Simulation summary

[r2SCAN+rVV10] amorphous Al2O3 with 7.2×10¹⁴ OH/cm², reaction CF3COOH → O2CCF3* + H*, 1.11 nm² surface unit cell (remark: one patch of a glass that a learned potential made; other bonds change too; the product is barely a minimum; the slab has a lower form): bond distance of the new H-O bond in the final state = 1.07 Å, bond distance of the new O-Al bond in the final state = 1.89 Å
[r2SCAN+rVV10] methylated amorphous SiO2 as a model for SiOCH, with 2.8 Si–CH3 nm⁻² and 1.4 OH nm⁻², reaction HexSH → C6H13S* + H* (by S-H scission, opening one of the surface's Si-O bonds; HexSH = hexanethiol), 1.45 nm² surface unit cell (remark: one patch of a glass that a learned potential made; the slab may have a lower form): bond distance of the new H-O bond in the final state = 0.97 Å, bond distance of the new S-Si bond in the final state = 2.16 Å
[r2SCAN+rVV10] TiN(111), with a full layer of O in the places of the next N, and H on one O in three, reaction butanal → C4H7O* + H* (by C-H scission), 0.93 nm² cell: bond distance of the new H-O bond in the final state = 0.99 Å, bond distance of the new C-O bond in the final state = 1.36 Å
[r2SCAN+rVV10] native oxide of tungsten, modeled as amorphous WO3 with 4.1 OH per nm², reaction H2 → H* + H*, 1.46 nm² surface unit cell (remark: one patch of a glass that a learned potential made): bond distance of the new H-O bond in the final state = 0.97 Å, bond distance of the new H-W bond in the final state = 1.70 Å